Computed values

With r2SCAN, we obtain for Ni2HfSb [P63/mmc] a theoretical VBM–CBM gap of 0.0 eV.